DFT results

- non-crystalline ZrO₂ layer over a non-crystalline Al₂O₃ underlayer, Zr atom (bonded to 6 O at 2.02 to 2.27 Å; 4.2 Å from the defect's centre; 4.9 Å into the amorphous ZrO2 from the interface) at interstitial H (charge +1; 2.4 Å into the amorphous ZrO2 from the interface) in a stack: HSE06 (remark: one small model of the interface) q_IAO(Zr) in the ground state 1.59 e